At the r2SCAN+rVV10 level, chalcopyrite zinc tin arsenide (I-42d) shows a magnetization M of 0.00 μB per atom. According to r²SCAN, LaScGeH (I4/mmm) has a magnetization M of 0.00 μB per atom. At the r²SCAN level, potassium holmium titanium oxide (KHoTi2O6) (C2/m) (remark: 4f moments left out) shows a magnetization M of 0.00 μB per atom. At the r2SCAN+rVV10 level, PdRuAs2S2 (P21) shows a magnetization M of 0.00 μB per atom. According to r²SCAN, ThOsP (P4/nmm) has a magnetization M of 0.31 μB per atom. According to r2SCAN+rVV10, zinc-blende SnGe has a magnetization M of 0.00 μB per atom. According to HSE06, tin tantalum oxide (SnTa2O6) (P-31m) has a magnetization M of 0.00 μB per atom. At the PBEsol level, Mg3Ir2H7 (C2/m) shows a magnetization M of 0.00 μB per atom. According to r2SCAN+rVV10, lithium protactinium phosphide (LiPaP2) (I41/amd) has a magnetization M of 0.00 μB per atom. At the r2SCAN+rVV10 level, lithium molybdenum sulfide (LiMoS2) (P-1) shows a magnetization M of 0.00 μB per atom. According to r²SCAN, lithium aluminum germanide (LiAlGe) (P4/nmm) has a magnetization M of 0.00 μB per atom. At the PBE level, intermetallic ZrCu4Al (F-43m) shows a magnetization M of 0.00 μB per atom.